When Cl_S (site 3 of 3) in Ca6S5 (C2/m) (1/15 substitution) is calculated with LDA (remark: doubtful: it includes the strain energy of another functional's geometry), the substitution energy is 0.48 eV. When In substituting for Sc (14-fold site) in Sc3Se (Pnma) (1 in 24) is calculated with SevenNet-0 (machine-learned potential), the substitution energy is -0.59 eV. We ran MS-PBEl on Ni_Co in Ti3CoZn2 (P4/mmm) (1/4 substitution) (remark: doubtful: it includes the strain energy of another functional's geometry) and found that its substitution energy is -1.11 eV. We ran r2SCAN on Au_Pt (next to 8 Nb and 4 Pt) in Nb2Pt3 (C2/m) (1/21 substitution) and found that its substitution energy is 1.04 eV. We ran PET-OMat-S (machine-learned potential) on Re substituting for W (6-fold site) in HfW2 (P63/mmc) (1 in 24) and found that its substitution energy is -0.61 eV. We ran r2SCAN on a vanadium substitutional on Sr in rock-salt strontium oxide (1/16 substitution) (remark: doubtful: it includes the strain energy of another functional's geometry) and found that its substitution energy is 2.84 eV. We ran HSE06 on Ge_Al in AgCd2AlS4 (I-42m) (1/4 substitution) (remark: doubtful: it includes the strain energy of another functional's geometry) and found that its substitution energy is 3.45 eV. We ran PET-OMAD-S (machine-learned potential) on Re substituting for Pt in L12 Pt3Ag (Pm-3m) (1 in 24) and found that its substitution energy is 0.59 eV.